DFT results

* (021) Ti₃GaC surface (#63), a half layer of Ti termination above Ti and, on the other side, Ga termination above a half layer of Ti and C: r²SCAN surface energy averaged over both terminations 2.45 J/m2, average isotropic surface stress (positive = tensile) 1.3 N/m
* SrTiO₃ (#140), phosphorus hopping between interstitial positions, tetragonal, q=+5: HSE 3D migration barrier 2.53 eV
* ZnGa2S4 (P-42m), S on Zn's site: r2SCAN with HSE06 band edges (remark: further charges may be stable) ZPL (h⁺ capture at q = -2) 2.20 eV, lattice relaxation energy for hole capture by the -2 charge state 0.55 eV, average vibrational quantum for hole capture by a center of charge -2 25 meV, classical hole capture barrier from the configuration coordinate diagram (initial charge -2) 1.23 eV, emission maximum assuming radiative hole capture by a center of charge -2 1.65 eV, emission FWHM at 300 K for hole capture in charge state -2 0.41 eV
* (100) TbRhIn₅ surface (#123), a half layer of In termination above TbRhIn₂: r²SCAN half the trace of the surface stress tensor (tensile positive) 1.7 N/m
* SrMn(SO4)2 (R-3), (10-14) surface, ending in O over O and O: r2SCAN+U displacement of surface oxygen atoms away from the middle of the slab -0.07 Å
* (100) Sc₂Mo₃Si₄ surface (#62), Si termination above 4 Sc: r²SCAN WF 3.49 eV
* PaH₂Cl₂ (#166): r2SCAN+rVV10 shortest interatomic distance between layers 3.65 Å
* SrSi₇N₁₀ (#7), Nᵢ center, at the allowed chemical potentials that minimize its formation energy: r2SCAN with HSE06 band edges formation energy at the VBM for charge state -3 14.13 eV
* PbTi3O7 (P21/m), O vacancy, site 2e at 0.83 0.25 0.94: r2SCAN with HSE06 band edges (remark: further charges may be stable) (2+/0) charge transition level above the VBM 2.55 eV, (2+/0) charge transition level below the CBM 0.77 eV
* AgCuCdSiTe₄ (#82), Cd_Ag center: r2SCAN+rVV10 with HSE06 band edges (+/0) charge transition level above the VBM 1.15 eV, donor ionization energy (+/0) 0.01 eV
* (100) Sc₂Rh₅GaB₂ surface (#127), Sc termination above Rh and, on the other side, B termination above Rh: r²SCAN surface energy averaged over both terminations 2.38 J/m2, average isotropic surface stress (positive = tensile) 1.7 N/m
* Ca4GdO(BO3)3 (Cm), neutral Ca vacancy, site 4b at 0.12 0.32 0.33, Ca-rich: r²SCAN formation energy without structural relaxation 10.70 eV, change in total magnetic moment 0.0 Bohr magnetons
* Cu2InAlS4 (I-4), (101) surface, ending in S over In, S and Al, from the bulk band edges: r²SCAN EA 4.28 eV
* TlYI4 (C2/m): r2SCAN+rVV10 area-normalized exfoliation energy 10.7 meV Å⁻², energy of exfoliation 68 meV atom⁻¹, monolayer ionization potential 6.09 eV
* (100) BaVO₂(SeO₃)F surface (#61), O (out of BaO) termination above Se, O, 2 O, Ba (out of BaO), F, V, O, O, V, F and BaO, from the bulk band edges: HSE IP 7.93 eV
* Sb₂Te₂S (#166), N_S center: r2SCAN+rVV10 with HSE06 band edges acceptor ionization energy (0/-) 0.00 eV, (0/-) charge transition level below the CBM 0.46 eV